Computed values

Task: estimate the rVV10 result for Al4Te4BrClI2 (P1).
Answer: mean distance from Br to its nearest neighbour 2.302 Å

Task: estimate the r²SCAN result for KTlCu2BrCl3 (P1).
Answer: mean distance from Br to its nearest neighbour 2.254 Å

Task: estimate the HSE06 result for RbKPdBr3Cl (Pm).
Answer: mean distance from Br to its nearest neighbour 2.444 Å and mean distance from Cl to its nearest neighbour 2.330 Å

Task: estimate the r2SCAN+D3(BJ) result for ordered SeIBr0.75Cl0.25 (P1).
Answer: mean distance from Br to its nearest neighbour 2.536 Å

Task: estimate the GGA-PBEsol result for Na2YAgI5Br (P1).
Answer: mean distance from Br to its nearest neighbour 2.715 Å